1. ErCr<sub>4</sub>Al<sub>8</sub> (I4/mmm, tetragonal): r²SCAN bulk modulus 99 GPa
2. RbInBr2 (Pmmn): HSE calculated band gap 3.26 eV
3. Ca2Cu9Zn3 (C222): r²SCAN electrons per atom (filled shells, Cu 3d) 9.8, band centre from the Fermi level (filled shells, Cu 3d) -3.09 eV, electrons per atom (filled shells, Zn 3d) 10, band centre from the Fermi level (filled shells, Zn 3d) -7.48 eV
4. LiPuO<sub>2</sub>(AsO<sub>4</sub>) (P-1, triclinic): r²SCAN bulk over shear modulus 2.38, longitudinal sound speed 3.92 km/s, transverse sound speed 2.04 km/s, mean sound speed 2.28 km/s, Debye temperature 280 K, minimum lattice thermal conductivity 0.76 W/(m K)
5. BaIr<sub>4</sub>In<sub>12</sub> (Im-3m, cubic): r²SCAN bulk modulus 64 GPa
6. Mg2SnS4 (Pnma): r²SCAN hole mass (along b) 1.5 m_e, hole mass (along a) 1.5 m_e, hole mass (along c) 2.6 m_e
7. bismuth phosphate (Pmn2<sub>1</sub>, orthorhombic): r2SCAN + spin-orbit coupling valence spin splitting 23 meV, conduction spin splitting 650 meV
8. calcium orthostannate (Pccn, orthorhombic): r2SCAN shifted to the HSE06 gap onset of direct absorption at 1 per μm 4.91 eV, calculated onset above band gap 0.14 eV, onset of direct absorption at 10 per μm 5.74 eV, direct absorption at 589 nm 0.00 per μm, efficiency of an ideal solar cell 0.5 μm thick by direct absorption 0.0 %
9. Rb<sub>3</sub>TlV<sub>2</sub>O<sub>8</sub> (P-3m1, trigonal): r²SCAN field gradient Vzz (Tl) -1.47 ×10²¹ V/m², field gradient's asymmetry (Tl) 0.00, field gradient Vzz (V) -2.51 ×10²¹ V/m², field gradient's asymmetry (V) 0.00, quadrupole coupling size (V) 3.16 MHz, highest NQR line (V) 0.676 MHz
10. NiSn<sub>2</sub> (Cmce, orthorhombic): r²SCAN volume 19.5 Å³/atom
11. LaNi<sub>4</sub>Cu (Cmmm, orthorhombic): r²SCAN interband ε2 (0.5 eV) 53, interband ε2 (0.75 eV) 53, interband ε2 (1 eV) 42, interband ε2 (1.25 eV) 37, interband ε2 (1.5 eV) 33, interband ε2 (2 eV) 24
12. Pd<sub>3</sub>PtIn<sub>2</sub>Te<sub>6</sub> (P-3m1, trigonal): r2SCAN+rVV10 reflectance (450 nm) 58 %, reflectance (550 nm) 63 %, reflectance (633 nm) 63 %, reflectance (650 nm) 63 %